Calculated properties

Q: What does hybrid DFT (HSE06) give for a Si dangling bond (backed by two Si and one Ge, a centre of the Pb family) with added F near the interface of SiO2 on Si0.5Ge0.5(001) strained to Si (0.9 Å into the Si0.5Ge0.5 from interface 1) (remark: one site in one model; the site was built around H, so may be tight; a lower structure may be missing; not checked against measurements)?
A: The Eb (>0 bound) vs. interstitial F at 8.4 Å in Si0.5Ge0.5, EF = E_VBM(Si0.5Ge0.5) is 2.76 eV, the binding energy (positive if bound) relative to interstitial F 8.4 Å into the Si0.5Ge0.5, Fermi level at mid-gap of Si0.5Ge0.5 is 3.04 eV and the Eb (positive = bound) vs. F_i at 8.4 Å depth in Si0.5Ge0.5, EF = E_CBM of Si0.5Ge0.5 is 2.31 eV.